Calculated properties

Crystal & Symmetry & Case & Theory & Remark & Result & measured \\
\hline
PdRh$_4$Pt$_3$Ag$_4$ & Cm & - & DFT-PBEsol & - & density of states within about 0.4 eV of the Fermi energy 1.226 states/eV per atom; G$_{VRH}$ 77.04 GPa; Hill-averaged Young's modulus 205.9 GPa; highest Gamma-point phonon wavenumber of the calculated cell 232.2 cm-1; ΔE$_{mix}$ vs. P2/m RhPtAg and P2/m PdRhAg -2.676 meV atom⁻¹; VRH Poisson's ratio 0.337 & - \\
BaGa$_2$Si$_2$(1 1 0) surface & Cmcm & 11.9 Å film & BEEF-vdW & - & work function φ 3.2 eV & - \\
potassium trifluoromanganate (KMnF$_3$) & - & (100)-oriented film, about 9 Å thick, with Cl for the outermost F & HSE12 & - & highest spin moment of any atom 4.460 μB & - \\
WMo$_2$S$_6$ & - & Cr$_{\mathrm{W}}$ defect in a sheet, 1 in 4 & DFT-r2SCAN & - & computed largest E$_g$ near the Fermi energy 1.413 eV; computed occupied-unoccupied gap 1.413 eV & - \\
Zn$_2$SnGeAs$_4$(1 0 0) surface & I$\bar{4}$ & 5.7 Å film & BEEF-vdW & doubtful: it includes the strain energy of another functional's geometry & surface energy σ 0.7 J m-2 & - \\
Fr$_2$KCl$_3$ & P$\bar{3}$m1 & - & SG4 & - & heat of formation -1.8 eV/atom & - \\
alpha-mercury(II) sulfide & - & - & DSH & - & computed largest E$_g$ near the Fermi energy 2.442 eV; computed occupied-unoccupied gap 2.442 eV & band gap 2.1 eV (red form) \\
SrZrP2O8 & P-1 & H substituting for O (site 7 of 8), 1 in 32 & DFT-PBEsol & - & substitution energy 6.1 eV & - \\
In$_3$Al$_3$P$_2$As$_4$ & C222 & As$_{\mathrm{Al}}^{0}$ defect (next to 4 As), 24-atom cell & DFT-r2SCAN & - & computed largest E$_g$ near the Fermi energy 0.356 eV; computed occupied-unoccupied gap 0.356 eV & - \\
Fe$_6$CoSi & P4/mmm & V$_{\mathrm{Si}}^{0}$ defect, 32-atom cell & r2SCAN+rVV10 & - & density of states within about 0.4 eV of the Fermi energy 0.492 states/eV per atom; spin polarization near E$_F$ -29.72 %; M$_{tot}$ per cell 69.33 μB; highest spin moment of any atom 2.931 μB & - \\
LaSAt & R-3m & Cl substituting for S, 1 in 8 & DFT (LDA) & doubtful: it includes the strain energy of another functional's geometry & substitution energy 0.5 eV & - \\
LaIrCu & C2/m & H$_{\mathrm{i}}^{0}$ defect, 36-atom cell & DFT-HSE06 & - & density of states within about 0.4 eV of the Fermi energy 0.359 states/eV per atom & - \\
Sr$_3$ZrFe$_2$O$_9$ & P$\bar{3}$m1 & V$_{\mathrm{Fe}}^{0}$ defect, 45-atom cell & DFT-HSE06 & - & density of states within about 0.4 eV of the Fermi energy 0.074 states/eV per atom; spin polarization near E$_F$ 94.72 %; M$_{tot}$ per cell 16 μB; highest spin moment of any atom 3.132 μB & - \\
WFe$_2$Al & P4/mmm & Sn$_{\mathrm{Al}}$ defect, 1 in 8 & DFT-PBEsol & doubtful: the cells may be in different spin or electronic states, so their differences needn't come from the stated change & unit-cell edge length a 2.924 angstrom; lattice parameter c 5.817 angstrom; mean dopant–neighbour distance over the 8 closest atoms 2.581 angstrom; ΔV$_{atom}$/V$_{atom}$ 2.823 % & - \\
Pb$_2$SnS$_3$(1 0 0) surface & Imm2 & 8.3 Å film & DFT (LDA) & - & CBM depth below vacuum 3.7 eV & - \\
BaLa$_2$FeS$_5$ & I4/mcm & Sb$_{\mathrm{Fe}}$ defect, 1 in 4 & DFT-r2SCAN & - & M$_{tot}$ per cell 11 μB; highest spin moment of any atom 3.256 μB & - \\